[HSE06] Mg3ZnAl3Ge2 (space group P-62m, no. 189), (10-10) slab, 11.7 Å film: calculated band gap = 0.00 eV
[HSE06] Ir2Pt2Ni3 (space group C2/m): total magnetic moment per atom = 0.67 μB per atom
[HSE06+D3] Y2CI2 (space group R-3m), sheet, 2 layers: calculated band gap = 1.19 eV
[PBEsol] CaMo2O4 (space group Imma, no. 74), Cr_Mo, 1 in 8 (remark: doubtful): total spin moment per cell = 0.206 μB, highest spin magnetic moment among all atomic sites = 2.389 μB
[HSE06] HfW2TiSi4 (space group Pm, no. 6): D(E) averaged from about 0.4 eV below to about 0.4 eV above EF = 0.225 states/eV per atom
[r2SCAN+D3(BJ)] Sc8AsP3Se4 (space group R-3m) (remark: doubtful: it includes the strain energy of another functional's geometry): E_form = -1.89 eV/atom
[PBEsol] Ta3Mn (space group Pm-3n), Nb substituting for Ta, 1 in 24: substitution energy = 0.03 eV
[HSE06] NaCl-type HfC: calculated band gap = 0.00 eV
[HSE03] Ba2MnO4 (space group I4/mmm) (remark: not the ground state): highest spin magnetic moment among all atomic sites = 2.769 μB
[MACE-MPA-0 (machine-learned potential)] IrCo8 (space group I4/mmm, no. 139), (0 0 1) slab, 7.0 Å film: γ_surf = 2.56 J/m2
[HSE06] Sr3Ag3Zn8 (space group C2/m), Al substituting for Zn (5-fold site), 1 in 16: D(E) averaged from about 0.4 eV below to about 0.4 eV above EF = 0.389 states/eV per atom
[PBEsol] Mg3Y3Rh2Zn (space group P-62m, no. 189), (10-10) slab, 6.4 Å film (remark: doubtful): D(E) averaged from about 0.2 eV below to about 0.2 eV above EF = 0.732 states/eV per atom
[PBEsol] TaMn3 (space group P3m1, no. 156), Pb_Ta (next to 13 Mn and 3 Ta), 1 in 9 (remark: not the ground state; doubtful): D(E) averaged from about 0.4 eV below to about 0.4 eV above EF = 1.278 states/eV per atom, electron spin polarization in an energy window around EF = -7.56 %, total spin moment per cell = 4.078 μB, highest spin magnetic moment among all atomic sites = 2.708 μB
[PBEsol] CaYSe2 (space group P4/mmm, no. 123): E_form = -1.94 eV/atom
[HISS] Ag2RuBr6 (space group R-3, no. 148), free-standing 2D crystal, 2 layers: highest spin magnetic moment among all atomic sites = 1.796 μB
[HSE06] Ba2GeTe2F2 (space group P-4m2, no. 115), As_Te, 1 in 8: calculated largest energy gap near the Fermi level = 0.430 eV, calculated HOMO-LUMO gap = 0.000 eV